Computed values

Q: What does LDA give for an Al atom occupying a Ge lattice site (site 2 of 3) in Y2AgNi3Ge4 (space group C222, orthorhombic) (substituted fraction x = 1/12)?
A: The DOS within ~0.4 eV of EF is 0.481 states/eV per atom.

Task: estimate the BEEF-vdW result for L12 CoPt3.
Answer: DOS within ~0.4 eV of EF 1.295 states/eV per atom, degree of spin polarisation around EF -42.45 % and maximum site-projected spin moment 1.993 μB
Measurements on CoPt3 (Pm-3m) find an ordered moment of 1.64 μB (L1_2 ordered, for Co, bulk, chemically ordered, polarized neutron scattering).

Q: What does r2SCAN give for a Cd atom occupying a Pt lattice site in L10 NiPt (space group P4/mmm, tetragonal) (12.5% Cd doping)?
A: The DOS within ~0.4 eV of EF is 1.091 states/eV per atom.

Q: What does PBEsol+SOC give for a Zr atom occupying a Pu lattice site (next to 6 B, 2 Pu and 12 Rh) in Pu2Ir3Rh3B4 (space group P6/mmm, hexagonal) (substituted fraction x = 1/4)?
A: The DOS within ~0.4 eV of EF is 0.861 states/eV per atom, the total spin moment ms of the cell is 13.69 μB, the maximum site-projected spin moment is 4.453 μB and the maximum magnitude of the site-projected orbital moment is 3.199 μB.

Task: estimate the BLYP result for Ti2Mn3Si (space group P63/mmc, hexagonal).
Answer: DOS within ~0.4 eV of EF 1.148 states/eV per atom

Task: estimate the HISS result for a neutral Ba vacancy in Ba2Au3Sn4Bi (space group P-4m2, tetragonal) (supercell size: 30 atoms).
Answer: DOS within ~0.4 eV of EF 0.322 states/eV per atom

Task: estimate the PBEsol result for a neutral Rh vacancy (11-fold site) in CaRh6Ge3Sb (space group P-6m2, hexagonal) (supercell size: 33 atoms).
Answer: DOS within ~0.4 eV of EF 0.409 states/eV per atom

Q: What does AM05 give for an Ag atom occupying a Ti lattice site in cubic Laves phase TiCr2 (12.5% Ag doping)?
A: The DOS within ~0.4 eV of EF is 0.880 states/eV per atom.